DFT results

Q: What does ωB97M-V//r²SCAN+rVV10 give for the ligand transfer F* + Al(CH3)3 → CH3* + AlF(CH3)2, which hands CH3 to a top Zr atom (originally bonded to 6 F; already with 1 CH3 in place of as many F) on ZrF<sub>4</sub> (β polymorph), (100) surface (cell area 1.54 nm²) (remark: not checked against measurements; the product has a lower form)?
A: The energy of the separated products relative to the most strongly bound state found is 2.18 eV.

Q: What does HSE06 on r²SCAN geometries give for a Ga atom (bonded to 4 O; to 5 O without the defect; 2.84 Å from the defect) at interstitial H (charge -1; as a hydroxyl; nearest metals Ga at 2.4 Å, In at 2.6 Å, Ga at 2.7 Å, Ga at 2.8 Å and Ga at 3.1 Å) in a-InGaO (In:Ga = 1:2) (remark: such values missed their lab check; a learned potential made the glass; metals trap two of the electrons, and in HSE06 such forms are almost never as stable as charge +1; includes a lasting rearrangement of the glass)?
A: The C_Q(⁷¹Ga) is 23.5 MHz.

Task: estimate the harmonic transition-state theory on rev-vdW-DF2 result for the reaction CH3OH* → CH3* + OH* on Mo(110) precovered with 2.9 (CH3)3CN per nm² (1.75 nm² cell) (remark: this method missed its lab check on clean surfaces' barriers; a structure isn't fully relaxed; a lower path, on which other bonds change too, may exist).
Answer: log₁₀ of the forward rate constant k<sub>f</sub> (s⁻¹) at 200 °C 2.1, log₁₀ of the forward rate constant k<sub>f</sub> (s⁻¹) at 300 °C 4.2, log₁₀ of the forward rate constant k<sub>f</sub> (s⁻¹) at 400 °C 5.6, base-10 logarithm of the per-site reverse rate constant in s⁻¹ at 300 °C and unit coverages -14.7 and log10 of the reactive sticking coefficient at 300 °C, neglecting site blocking by the layer -8.6

Q: What does r²SCAN molecular dynamics give for the recoil ejection of F from the surface of initially bare amorphous HfO2, then modified (added HF: 0.8 per nm²) (kick along the outward normal to the F atom, which has 1 F-Hf bond to the surface and lies 0.21 Å below the highest atom, 1.19 nm² cell at 0 K) (remark: not checked against measurements; the fragment may still share charge with the slab where its flight was stopped; a learned potential made the glass)?
A: The outward kinetic energy of escaped fluorine (estimated, 7.94 eV recoil) is 0.11 eV.

Q: What does collision-limit rate theory on r²SCAN-D4//ωB97X-D3(BJ) give for the vapor-phase conversion of ZrH<sub>2</sub>Cl<sub>2</sub> and BH<sub>3</sub> into ZrH<sub>3</sub>Cl and BH<sub>2</sub>Cl by exchange of ligands (remark: not checked against measurements; no saddle was found, and the real rate may be far lower; the pair may be trapped as a complex)?
A: The log10 of the upper-bound bimolecular rate constant in cm³/(molecule·s) at 100 °C (high-pressure limit) is -26.1, the log10 of the upper-bound bimolecular rate constant in cm³/(molecule·s) at 200 °C (high-pressure limit) is -22.4, the log10 of the upper-bound bimolecular rate constant in cm³/(molecule·s) at 300 °C (high-pressure limit) is -20.0 and the log10 of the upper-bound bimolecular rate constant in cm³/(molecule·s) at 400 °C (high-pressure limit) is -18.3.

Task: estimate the TASK result for W_Ga defect near the interface between amorphous Al<sub>2</sub>O<sub>3</sub> and the amorphous InGa<sub>3</sub>Zn<sub>2</sub>O<sub>8</sub> beneath it (a-InGa<sub>3</sub>Zn<sub>2</sub>O<sub>8</sub> side, 0.6 Å from interface 1, site with 4 O nearest neighbors) (remark: one site in one model; the glass itself may hold the carrier; includes a wider rearrangement of the stack; a lower state of another sort isn't counted; not converged with the cell's size).
Answer: (+3/+1) charge transition level above the a-InGa<sub>3</sub>Zn<sub>2</sub>O<sub>8</sub> VBM 2.63 eV

Task: estimate the r2SCAN meta-GGA result for an O atom (bonded to 1 In and 2 Ga at 1.82 to 2.07 Å) in a-InGaO (In:Ga = 1:1) (quenched structure 5, no defects) (remark: such values missed their lab check; a learned potential made the glass).
Answer: NQCC C_Q for ¹⁷O 4.81 MHz and asymmetry η<sub>Q</sub> of the quadrupole coupling tensor 0.23

Task: estimate the HSE06 hybrid DFT result for Ag on Zr's site in monoclinic ZrO2 [P21/c] (charge 0, spin 1/2, about C1 symmetry, nucleus: O with 2 Zr at 2.08 to 2.12 Å and 1 O at 2.36 Å, with the most spin) (remark: a lower, rearranged state exists).
Answer: isotropic ¹⁷O HFCC -44.3 MHz, electron–nuclear dipolar coupling constant T for ¹⁷O (A∥ = A<sub>iso</sub> + 2T) -119 MHz, electric quadrupole interaction constant eQV_zz/h of O-17 -13.3 MHz, asymmetry of the EFG tensor 0.26, spin-up minus spin-down electron count in the atom's Voronoi cell 0.787 electrons and site-projected net spin of s character (PAW sphere) 0.011 electrons

Q: What does HSE06 ΔSCF on r²SCAN+rVV10 geometries give for a surface Ti atom (bonded to 5 O, and to Cl of the adsorbate; 1.5 Å below the adsorbate-free surface's top heavy atom) beside the adsorbed product of the step O-H* + TiCl4 → O-TiCl3* + HCl on anatase TiO<sub>2</sub>(001) hydroxylated to 4.7 terminal OH groups/nm² (coverage = 0.78/nm2) (remark: its lab check passed, but had no case like this; the real surface's full reconstruction is left out; the product may have lower forms; less sure, as electrons probably drifted into a level that the hole pulls down; less sure for a transition metal in a compound)?
A: The ΔE<sub>B</sub>(Ti 2p3/2) relative to the substrate line is 0.00 eV.

Task: estimate the HSE06 on r²SCAN geometries result for a Ga atom (bonded to 4 O; 3.76 Å from the defect) at an O vacancy holding one H (charge -1; as H on metal; the missing O was bonded to 3 Ga; nearest metals Ga at 1.4 Å, Ga at 1.9 Å, Ga at 2.0 Å, Ga at 3.2 Å and Ga at 3.5 Å) in a-InGaO (In:Ga = 1:5) (remark: such values missed their lab check; a learned potential made the glass; metals trap two of the electrons, and in HSE06 such forms are almost never as stable as charge +1).
Answer: C_Q(⁷¹Ga) 30.5 MHz

Task: estimate the RPBE-D3//r²SCAN+rVV10 result for Si<sub>2</sub>Cl<sub>6</sub> on hydroxylated wurtzite-phase ZnO(0001) carrying 5.6 μ-OH groups per nm² (molecular adsorbate, areal density 0.92 nm⁻²) (remark: not checked against measurements; the slab has an unscreened polarization field; at best metastable, as a reacted form is lower in r2SCAN+rVV10; a bond of the surface opens).
Answer: adsorbate binding energy E<sub>b</sub> (more negative = stronger binding) -1.92 eV

Q: What does RPBE + harmonic transition-state theory on rescaled rev-vdW-DF2 geometries and vibrations give for diffusion of F toward the bulk at the Ni/Si-terminated NiSi(111) surface (axes b < a < c, the most weakly bound atom of an adsorbed layer of 5.2 F atoms/nm² (4 per cell), with the others left on the surface, from its most stable site on the surface to that up to 2.15 Å deep) (remark: not checked against measurements; a whole plane shifted sideways, so it may depend on the slab's size; the saddle leads to a state with another adatom moved)?
A: The log₁₀(k/s⁻¹) at 200 °C is -32.8, the log₁₀(k/s⁻¹) at 300 °C is -24.9 and the log₁₀(k/s⁻¹) at 400 °C is -19.4.

Q: What does r²SCAN+rVV10 give for a regular Si-O bond near the interface of nitrided SiO2 on Si0.75Ge0.25(110) strained to Si (0.0 Å into the amorphous SiO2 from interface 1, total charge 0, reaction: among the atoms of Si-O + H2, a step that breaks H-H and forms Si-H and O-H) (remark: one path at one site in one model; not checked against measurements)?
A: The E<sub>FS</sub> − E<sub>IS</sub> is 1.23 eV.

Q: What does RPBE//r²SCAN+rVV10 give for the reaction HF(g) → F(surface) + 1/2 H2(g) on 23.6 F per nm² adsorbed on Ir(111) bearing a (2×2) quarter-monolayer of O in fcc hollows (cell area 1.02 nm²) (remark: r2SCAN+rVV10 missed its lab check; a rebuilt layer, which a real surface needn't reach)?
A: The integral reaction energy at this coverage, averaged from zero coverage is 1.04 eV.

Q: What does HSE06-D3(BJ)//r²SCAN+rVV10 with a ωB97M-V cluster correction give for the etch step (*N)2(*NH)SiF + HF(g) → (*N)(*NH)SiF2 + *NH (HF breaking the Si-N back bond (to *N)) on β-Si3N4(0001) with 6.0 OH and 6.0 NH per nm² (1.50 nm² cell) (remark: r2SCAN+rVV10 missed its lab check on barriers; a higher saddle may lie on the way; the saddle may be that of another motion; the surface is metastable, as it has a lower form)?
A: The E<sub>act</sub> (adsorbed reactants → TS) is 1.34 eV.

Q: What does HSE06-D3(BJ)//r²SCAN+rVV10 with a ωB97M-V cluster correction give for the reaction O-Ge(OMe)3* + Se(SiMe3)2 → O-Ge(OMe)2(Se(SiMe3))* + SiMe3(OMe) (ligand swap with a co-reactant; following O-H* + Ge(OMe)4 → O-Ge(OMe)3* + MeOH; the grafted Ge is bonded to one O of the surface) on α-cristobalite SiO2(101) with 4.9 single silanols per nm² (1.63 nm² cell) (remark: not checked against measurements)?
A: The E<sub>act</sub> (adsorbed reactants → TS) is 0.94 eV, the transition-state energy relative to the separated reactants is 0.20 eV, the E(TS) − E(adsorbed products) is 1.72 eV and the overall E<sub>a</sub> (max. rise from any state to a later state, incl. desorption) is 0.94 eV.

Task: estimate the r²SCAN-D4//ωB97X-D3(BJ) result for the gas-phase dissociative ionization e⁻ + LaCl2(NHtBu) → LaCl2 + NHtBu⁺ (rearranged) + 2 e⁻ (remark: not checked against measurements).
Answer: minimum energy thermochemically required for the reaction at 0 K 8.81 eV

Q: What does RPBE on r²SCAN+rVV10 geometries give for the short-circuited TiN(111)/Pca2_1-HfO<sub>2</sub>(001)/TiN(111) heterostructure with each electrode terminated by its Ti plane (8 cation planes thick, rock-salt TiN strained to fit the film, abrupt single-domain model, polarization counted from cubic fluorite, with 1/2 F added for each outermost cation at its top interface, polarized away from the top interface) (remark: not checked against measurements; includes any change in the interface's reconstruction)?
A: The energy change from the stoichiometric interface (relative to F2 at 0 K, uncorrected) is -3.92 eV per F added.

Q: What does r2SCAN meta-GGA give for an O atom (bonded to 2 Ga and 2 Zn; 2.97 Å from the defect) at an O vacancy (charge 0; the missing O was bonded to 2 Ga and 1 Zn; nearest metals Ga at 1.5 Å, Ga at 1.5 Å, Zn at 2.1 Å, Zn at 3.0 Å and Zn at 3.4 Å) in a-GaZnO (Ga:Zn = 1:5) (remark: such values missed their lab check; a learned potential made the glass; the sign means little, as η is near 1)?
A: The NQCC C_Q for ¹⁷O is 2.79 MHz and the asymmetry η<sub>Q</sub> of the quadrupole coupling tensor is 0.98.

Task: estimate the HSE06 hybrid DFT result for V_O near the a-Y<sub>2</sub>O<sub>3</sub>/a-SiO<sub>2</sub> interface (0.2 Å from interface 1 in a-SiO<sub>2</sub>, coordinated by 2 Si and 1 Y) (remark: one site in one model; a metastable level; not converged with the cell's size; this method missed its lab check; includes rebonding).
Answer: optical (vertical) transition level ε<sub>opt</sub>(+2→+1) with respect to the valence band maximum of amorphous Y<sub>2</sub>O<sub>3</sub> 4.72 eV, Franck-Condon shift in the final state of the +2 → +1 charge transition 2.60 eV and total mass-weighted displacement, +2/+1 10.7 amu^½ Å

Task: estimate the PBE0-D3(BJ)/SMD//B3LYP-D4 result for HF-mediated Zr–O bond scission in the ZrO<sub>2</sub> model cluster Zr(OH)F<sub>2</sub>-OZr(OH)<sub>3</sub> in water (explicit solvation by 3 further H2O, 1 mol dm⁻³ etchant, mechanism in which the metal first coordinates the new ligand) (remark: this method missed its lab check; includes the metal's uptake of water; the metal may hold too few waters; forms with a further bridge, which can be much lower, were left out).
Answer: complexation free energy at 25 °C (reactant complex minus separated reactants) -65.6 kJ mol⁻¹, first transition-state free energy with respect to infinitely separated reactants (zirconium–fluorine bond formation and hydrogen transfer, 25 °C) -45.1 kJ mol⁻¹, G<sub>rel</sub> of the 1st intermediate (intact bond, new metal-bound group other than H2O, T = 25 °C, referenced to separated reactants) -110.4 kJ mol⁻¹, Gibbs free energy of the second transition state (H transfer) relative to the separated reactants at 25 °C -65.1 kJ mol⁻¹, Gibbs free energy change at 25 °C from the separated reactants to the second intermediate, with the bond intact and a new non-water ligand on the metal center -111.2 kJ mol⁻¹ and Gibbs free energy change from the isolated reactants to transition state 3 (zirconium–oxygen bond scission) at 25 °C -63.2 kJ mol⁻¹

Task: estimate the PBEsol on HSE06 geometries result for a B–O defect pair (B<sub>Al</sub>–O<sub>N</sub>) in wurtzite AlN [P6<sub>3</sub>mc] (charge 0, spin 1/2, about Cs symmetry, nucleus: Al with 4 N at 1.88 to 1.93 Å and 1 B at 2.46 Å, 2.46 Å from the atom with the most spin, mean of 2 alike).
Answer: ²⁷Al quadrupolar coupling constant -2.22 MHz and spin-up minus spin-down electron count in the atom's Voronoi cell 0.065 electrons

Task: estimate the DD-r²SCAN result for a Na-on-Ga substitution (Na<sub>Ga</sub>) in zinc-blende GaAs [F-43m] (ground-state structure at each charge state q) (remark: the spin is unsure).
Answer: P<sub>min</sub> (q = 0), lowest principal value of the elastic dipole tensor P<sub>ij</sub> (P > 0 for expansion) 5.0 eV, intermediate eigenvalue of the elastic dipole tensor in charge state 0 (positive for lattice expansion) 6.1 eV and largest eigenvalue of the defect force-dipole tensor at charge 0 (positive when the defect expands the lattice) 8.3 eV

Q: What does HSE06 hybrid DFT give for a S-on-O substitution (S<sub>O</sub>) in ordered Hf<sub>0.5</sub>Zr<sub>0.5</sub>O<sub>2</sub> [Pc] (polar orthorhombic phase, Hf and Zr in alternate (001) planes, charge +3, spin 1/2, on the O site with 2 Hf and 1 Zr at a mean 2.11 Å, about C1 symmetry, nucleus: O with 1 S at 1.64 Å, 2 Hf at 2.22 to 2.31 Å and 1 Zr at 2.53 Å, 1.64 Å from the atom with the most spin) (remark: this charge is never the stable one)?
A: The isotropic ¹⁷O HFCC is -8.32 MHz, the electron–nuclear dipolar coupling constant T for ¹⁷O (A∥ = A<sub>iso</sub> + 2T) is -9.87 MHz, the electric quadrupole interaction constant eQV_zz/h of O-17 is -9.87 MHz, the asymmetry of the EFG tensor is 0.37, the spin-up minus spin-down electron count in the atom's Voronoi cell is 0.047 electrons and the site-projected net spin of s character (PAW sphere) is 0.001 electrons.

Task: estimate the rev-vdW-DF2//r²SCAN+rVV10 result for the reaction F* + SiMe3* → SiMe3F (ligand's removal by a reducing agent's fragment; following SiMe3F → SiMe3* + F*; the grafted Si is bonded to three W of the surface) on clean tungsten (110) surface (surface supercell of 1.13 nm²) (remark: not checked against measurements; a higher saddle may lie on the way; other bonds change too).
Answer: effective energy barrier including the desorption step (largest climb from any state to any later state) 1.05 eV

Q: What does LAK on r²SCAN geometries give for an O atom (bonded to 1 In and 3 Zn; to 1 In and 2 Zn without the defect; 3.98 Å from the defect) at interstitial H (charge -1; as a hydroxyl; nearest metals Zn at 2.3 Å, Zn at 2.4 Å, Zn at 2.5 Å, Zn at 2.5 Å and Zn at 2.5 Å) in a-InZnO (In:Zn = 1:3) (remark: such values missed their lab check; a learned potential made the glass; it may ionize in a larger cell; metals trap two of the electrons, and in HSE06 such forms are almost never as stable as charge +1; the sign means little, as η is near 1)?
A: The NQCC C_Q for ¹⁷O is 1.97 MHz.

Task: estimate the r²SCAN+rVV10 result for the etch step (*Ge)GeBr3 → *GeBr + GeBr2(g) (GeBr2 leaving; once the site has reacted with 2 Br2) on Ge(100)-(2×1), with one Br on each dimer atom (1.28 nm² cell) (remark: this method missed its lab check on barriers; a state is metallic, and so sensitive to the k-mesh; includes the strain of a crowded layer; may include the relief of strain in an etched pit; other bonds change too; the group first parts from its back bond; the path was followed in a higher electronic state).
Answer: reverse barrier from an intermediate 1.11 eV

Task: estimate the r2SCAN meta-GGA result for Si-segregated Ru(0001)/TiN(001) coincidence interface (area per solute 1.01 nm², supercell with 16:11 surface cells, rotation angle 4.3°, in-plane strains in TiN of 3.1% and -0.2%) (remark: not checked against measurements; an idealized interface, with no sites tried inside the TiN).
Answer: E<sub>seg</sub> at the most favorable segregation site, relative to a substitutional site in bulk Ru (negative if bound) -1.22 eV

Task: estimate the r²SCAN on r²SCAN+rVV10 geometries result for 2H-MoS<sub>2</sub>:Sn (P63/mmc, [Sn] = 7.7×10²⁰ cm⁻³, 4.17% of Mo sites) (bulk layered crystal, periodic neutral dopants, undoped r2SCAN+rVV10 lattice, site symmetry mm2, no SOC) (remark: not checked against measurements; another form is close in energy, and other methods may prefer it; its carriers are neither clearly free nor bound; the valence band edge is ill-defined).
Answer: shift due to doping of the lowest-energy minority-spin level arising from the splitting of the valence band maximum (VBM) -0.457 eV, spectral weight of the lowest-energy component of the split valence band maximum in the minority-spin channel 14 %, change in energy with doping of the next-to-lowest level split from the top of the valence band, for minority spin -0.139 eV, host VBM character of the second-lowest VBM-derived minority-spin level 18 %, shift on doping of the third-lowest level into which the valence band edge splits, minority spin 0.018 eV and spectral weight of the third-lowest split valence-band-edge level in the minority-spin channel 57 %

Task: estimate the r2SCAN meta-GGA result for heavily silicon-doped GaP (F-43m, 1.5×10²¹ dopant atoms/cm³ on 6.25% of the gallium sites) (periodic charge-neutral doping, pristine r2SCAN lattice constants, SOC not included) (remark: the same calculation in HSE06 missed its lab check; the sampled k-points may miss some valleys).
Answer: electron optical mass in the jellium-doped pure host at equal carrier density 0.401 m_0 and bare plasma frequency ω<sub>p</sub> of the dopant-free host with equally many electrons in jellium 2.30 eV

Task: estimate the r²SCAN+rVV10 result for the band of the O-H stretch of hydrogen-bonded OH bonded to Si (one mode per cell) at the reacting site after the step O-SiH3* + H2O → O-SiH2(OH)* + H2 (earlier: SiH3(NiPr2) binds at O-H and loses NiPr2 as HNiPr2) on amorphous InGaZnO4 with 6.9 OH per nm² (1.2 nm² cell) (remark: one small patch, and a learned potential made the glass; the product may have lower forms).
Answer: average length of the bonds undergoing the stretching vibration 0.998 Å, axial component of the bond's Cartesian interatomic force constant 33.2 eV/Å² and H···O hydrogen-bond length 1.61 Å

Q: What does HSE06 hybrid DFT give for a Pd-on-Ti substitution (Pd<sub>Ti</sub>) in tetragonal PbTiO<sub>3</sub> (Δμ<sub>i</sub> = 0 for all elements, relative to the elemental phases) (remark: a hybrid suits this metal reservoir poorly; not checked against measurements)?
A: The E<sub>form</sub> at the VBM (q = -4) is 16.29 eV.